First-principles data

Calculations on Hf2NbGe (P4/mmm) with rSCAN yield a density of electronic states g(E) within roughly 0.2 eV on either side of the Fermi level of 0.671 states/eV per atom and a Fermi velocity averaged over the Fermi surface of 3.770 10⁵ m/s.
With LAK, we obtain for Mo₂GaC MAX phase (P6₃/mmc) (+2% uniaxial strain along [1-100], other dimensions held) a density of electronic states g(E) within roughly 0.2 eV on either side of the Fermi level of 0.530 states/eV per atom.
Calculations on TaPd (P4/nmm) with r2SCAN+SOC yield a density of electronic states g(E) within roughly 0.2 eV on either side of the Fermi level of 0.516 states/eV per atom and a Fermi velocity averaged over the Fermi surface of 4.623 10⁵ m/s.
Calculations on ZrTiSi₂ (Pmn2₁) with r2SCAN+rVV10 yield a density of electronic states g(E) within roughly 0.2 eV on either side of the Fermi level of 0.270 states/eV per atom.
Calculations on FeGaSn (F-43m) with rSCAN (remark: not the ground state; doubtful) yield a density of electronic states g(E) within roughly 0.2 eV on either side of the Fermi level of 0.945 states/eV per atom and a Fermi velocity averaged over the Fermi surface of 3.991 10⁵ m/s.
Calculations on Mn₆N (P-31m) with hybrid DFT (HSE06) yield a density of electronic states g(E) within roughly 0.2 eV on either side of the Fermi level of 0.623 states/eV per atom.
With DFT (r2SCAN), we obtain for Cd₃Ag (Cmmm) a density of electronic states g(E) within roughly 0.2 eV on either side of the Fermi level of 0.289 states/eV per atom and a Fermi velocity averaged over the Fermi surface of 11.45 10⁵ m/s.
Calculations on CoNiZn₂ (P4/mmm) with DFT (r2SCAN) yield a density of electronic states g(E) within roughly 0.2 eV on either side of the Fermi level of 0.319 states/eV per atom, a Fermi velocity averaged over the Fermi surface of 5.848 10⁵ m/s, a spin polarisation in the vicinity of the Fermi level of -9.15 % and a largest atomic spin magnetic moment of 1.647 μ_B.
With DFT (r2SCAN), we obtain for MgLaNi₂Sb₂ (P-3m1) a density of electronic states g(E) within roughly 0.2 eV on either side of the Fermi level of 0.508 states/eV per atom.
Calculations on TaAg₂Ga₃ (P4mm) with SCAN (remark: doubtful) yield a density of electronic states g(E) within roughly 0.2 eV on either side of the Fermi level of 0.397 states/eV per atom.
With r2SCAN+SOC, we obtain for WFe₂ (Fd-3m) a density of electronic states g(E) within roughly 0.2 eV on either side of the Fermi level of 0.962 states/eV per atom, a largest atomic spin magnetic moment of 2.486 μ_B and a largest single-atom μ_orb (magnitude) of 0.081 μ_B.
Calculations on TaPd₂Al (P4/mmm) (+2% biaxial strain in the (001) plane, other dimensions held) with MS0 yield a density of electronic states g(E) within roughly 0.2 eV on either side of the Fermi level of 0.618 states/eV per atom, a Fermi velocity averaged over the Fermi surface of 5.347 10⁵ m/s, a total energy per atom referenced to zero strain of 14.89 meV/atom and an avg. in-plane stress (+ = tension) of 7.818 GPa.
Calculations on TiV₂Ru (F-43m) (at 6 GPa) with mBEEF yield a density of electronic states g(E) within roughly 0.2 eV on either side of the Fermi level of 1.103 states/eV per atom and a Fermi velocity averaged over the Fermi surface of 3.950 10⁵ m/s.
Calculations on Ti3In2Al (P4/mmm) with r2SCAN+SOC yield a density of electronic states g(E) within roughly 0.2 eV on either side of the Fermi level of 0.814 states/eV per atom.
Calculations on ZrP₂ (P6/mmm) (on the lattice of ZrGa2) with WC+SOC yield a density of electronic states g(E) within roughly 0.2 eV on either side of the Fermi level of 0.539 states/eV per atom and a Fermi velocity averaged over the Fermi surface of 7.373 10⁵ m/s.
With AM05, we obtain for ScC₂ (P6/mmm) a density of electronic states g(E) within roughly 0.2 eV on either side of the Fermi level of 0.338 states/eV per atom and a Fermi velocity averaged over the Fermi surface of 6.504 10⁵ m/s.